Computed values

According to rev-vdW-DF2, the conversion of adsorbed RhCl₃ and adsorbed hydrogen into adsorbed RhCl₂ and adsorbed HCl on Rh(111) (remark: this method missed its lab check; only an estimate, as no saddle converged) has a reaction barrier referenced to the separately adsorbed reactants of 1.29 eV.
At the optB88-vdW//rev-vdW-DF2 level, the step in which adsorbed Al(C₂H₅)₃ and adsorbed RhF₆ react to give adsorbed Al(C₂H₅)₃F and adsorbed RhF₅ on Al/Rh-terminated RhAl(110) (remark: the same calculation in rev-vdW-DF2 missed its lab check; a lower minimum lies just before the saddle; the saddle is mainly another motion than the bond's breaking; further bonds break past the saddle; the top lies below the separated reactants or products) shows a reaction barrier referenced to the separately adsorbed reactants of -1.08 eV.